Calculated properties

r2SCAN+rVV10 predicts that RbBi$_{3}$S$_{5}$ [Pnma] has a root-mean-square displacement of rubidium atoms along a at 298 K of 0.142 Å, a root-mean-square displacement of rubidium atoms along b at 298 K of 0.158 Å, an rms displacement of Rb along c at 298 K of 0.237 Å, a root-mean-square displacement of bismuth atoms along a at 298 K of 0.128 Å, a root-mean-square displacement of bismuth atoms along b at 298 K of 0.110 Å and an rms displacement of Bi along c at 298 K of 0.122 Å.